crystal & symmetry & system & theory & result \\
\hline
HgCd$_5$S$_2$Se$_4$ & #156 & +1.6% biaxial strain in the (0001) plane & HSE06@PBE & computed energy band gap 1.04 eV \\
LuYO$_3$ & #156 & -2% biaxial strain in the (0001) plane & DFT-PBE & m$_e$* 0.50 m₀ \\